First-principles data

hydrogenated amorphous silicon carbide (SiC:H) with 42% H (modelled as Si40C44H60), one Cl2 molecule, at one cell's lowest site, centred 2.67 Å from the nearest atom of the undisturbed glass, closest contact Cl to H 2.07 Å by r2SCAN on r2SCAN+rVV10 geometries (remark: not checked against measurements; the glass is a bond-switching model; for the intact gas, which may also react with the glass) -> gas insertion energy E_ins (w.r.t. the free gas, negative for binding) -0.04 eV
interstitial Ru in amorphous ZrO2, charge state +3, EF at midgap, averaged over the lowest-energy site of each cell by DD-PBE0 on r2SCAN geometries (remark: not checked against measurements; a learned potential made the glass) -> E_sol vs. isolated Ru atom -4.47 eV
Ta (Im-3m), Cu on Ta's site by DFT (r2SCAN) (remark: not checked against measurements) -> heat of solution of Cu from bulk copper 0.67 eV
Rh (Fm-3m), P trapped at a vacancy, P next to 12 Rh, including the vacancy's formation, P taken from PH3 with release of H2 by RPBE on rescaled r2SCAN geometries (remark: not checked against measurements; it has a very soft mode at the vacancy, so its vibrations are rough) -> ZPE-corrected solution energy (ZPE from r2SCAN) -0.28 eV